Computed values

At the CHGNet 0.3.0 (machine-learned potential) level, BaSrZrTiO6 in Pmmm (-1.6% uniaxial strain along [010]) shows a strain energy of 2.220 meV per atom and a σ_uniaxial (tensile > 0) of -3.253 GPa.
According to PBE, V6PtSi in No. 200 (-0.75% biaxial strain parallel to (001)) has a strain energy of 1.877 meV per atom and an average in-plane stress (σxx + σyy)/2 (tensile > 0) of -2.863 GPa.
At the PBE+D3(BJ) level, WSnS4 in No. 51 (uniaxial strain ε = +0.5% along [010]) shows a strain energy of 0.275 meV per atom and a σ_uniaxial (tensile > 0) of 0.673 GPa.
At the MACE-MPA-0 (machine-learned potential) level, an ultrathin sheet of HfZrTaS6 (+1.5% in-plane biaxial strain) shows a strain energy of 5.088 meV per atom and a mean in-plane stress (σxx + σyy)/2 (negative in compression) of 1.394 N/m.